DFT results

Crystal; System; Method; WBO(Sn–OH); Minimum Sn–water Wiberg bond order; Highest Wiberg bond index (WBI) between Sn and a coordinated water molecule
[Sn(OH)(H2O)3]+ (solvent: water); distorted seesaw, singlet; ωB97M-V/SMD//B3LYP-D4 with no outer waters; 0.68; 0.23; 0.31